Computed values

## amorphous ZrB2 with one Zr atom replaced by Re, mean of the per-site values
PBEsol on r2SCAN geometries results
remark: not checked against measurements; a learned potential made the glass; the electronic state varies in some hops; sites were chosen for an easy hop of the host's atom
barrier to hop into a neighbouring Zr vacancy: 2.54 eV
activation energy of the vacancy hop relative to Zr's own (barrier difference less binding): 0.99 eV

## unpassivated silicon (100) in the p(2×2) tilted-dimer structure, O atom (in O4Ru; bonded to Ru, and to Si of the surface; O-Ru 2.01 Å, O-surface Si 1.63 Å; one of 2 alike) of reacted RuO4 (inserted into a surface Si-Si bond), 0.85 nm⁻² coverage
r2SCAN on r2SCAN+rVV10 geometries results
remark: other products may be lower
Bader charge of O (ground state): -1.30 e
Bader charge of O (with the core hole, counting its charge): -0.82 e
adsorbate's gain of Bader electrons with the core hole (which overstates the charge transfer): 0.42